ordered Ni5Si0.5Ge0.5 (space group P-1) by r2SCAN meta-GGA (remark: doubtful) → E_f -0.19 eV per atom
ordered Ga1.5Al0.5NP (space group Cm), uniaxial strain ∥ [010]: +0.75% by AM05 → ΔE vs. the undeformed cell 0.484 meV/atom, σ (uniaxial, tension positive) 1.359 GPa
MgHg2Se2Te (space group Cm) by r2SCAN0 → computed minimum direct energy gap 1.602 eV
Cd4ZnHgSe6 (space group Cm) by r2SCAN meta-GGA → mean atomic volume 27.9 Å³/atom